Simulation summary

* the reaction Rh(C2H4)2* → Rh(C2H4)* + C2H4* on Rh(211): harmonic transition-state theory on r²SCAN+rVV10//rev-vdW-DF2 (remark: the same calculation in rev-vdW-DF2 missed its lab check on barriers; the barrier may be too low, as DFT didn't follow the whole path; an earlier saddle may be higher; the slab's lower magnetic state isn't used) log10 of the reverse reaction rate per site in s⁻¹ at unit coverages and 300 °C 5.7
* acetic acid adsorbed on hydroxylated wurtzite ZnO(10-10), with 3.0 terminal OH, 3.0 bridging OH and 3.0 H2O per nm², molecular adsorbate, areal density 0.75 nm⁻²: HSE06-D3//r²SCAN+rVV10 (remark: not checked against measurements; at best metastable, as a reacted form is lower in r2SCAN+rVV10) adsorption energy E_ads (negative = exothermic) -0.87 eV
* cubic Sc2O3 (Ia-3), Y on Sc's site, on the 24d site with 6 O neighbours at a mean 2.12 Å, with the pure elements as reservoirs: r²SCAN with HSE06 band edges (remark: not checked against measurements) defect formation enthalpy with the Fermi energy at midgap 0.33 eV, most stable charge state with the Fermi level at midgap 0.00 e
* bulk Ge (Fd-3m) containing Si_Ge defects at a site fraction of 0.781% (3.4×10²⁰ cm⁻³), neutral dopants arranged periodically, cell fixed to the undoped r2SCAN cell: r²SCAN direction-averaged linear strain of the lattice at zero stress -0.037 %, doping-induced linear strain coefficient β (ε = βN) -1.07 Å3
* neutral loss of OH on electron ionization of gas-phase CF3CH2OH (giving rearranged CF3CH2⁺ + 2e⁻), parent molecule: 2,2,2-trifluoroethanol: ωB97M-V//ωB97X-D3(BJ) 0 K thermochemical limit for the reaction 12.90 eV
* amorphous SiO2 with 2.1 OSiMe3 and 2.1 OH per nm², band of the O-H stretch of weakly hydrogen-bonded OH bonded to Si (2 modes per cell), 1.5 nm² cell: PBEsol (remark: one small patch, and a learned potential made the glass) average length of the stretching bonds 0.981 Å
* diamond cubic Si (Fd-3m), interstitial Ge, net spin 0 μB at charge +2 and 1 μB at charge +1: DD-r²SCAN (remark: one charge is never the lowest (negative U); such barriers missed their lab check, and real ones can be far lower) classical hole-capture energy barrier from the crossing of the configuration-coordinate curves, initial charge +1 0.16 eV
* ion-pair channel e⁻ + Si(CF3)4(g) → Si(CF3)3⁺(g, rearranged) + CF3⁻(g) + e⁻: B2GP-PLYP-D3(BJ)//ωB97X-D3(BJ) (remark: not checked against measurements) 0 K thermochemical limit for the reaction 8.10 eV